Simulation summary

| compound | symmetry | method | remark | energy of mixing from SrOs2O6 and SrFe2O6 in the P-31m structure [meV/atom] |
|---|---|---|---|---|
| SrFeOsO6 | P312 | PBEsol+U | doubtful: it includes the strain energy of another functional's geometry | -31.81 |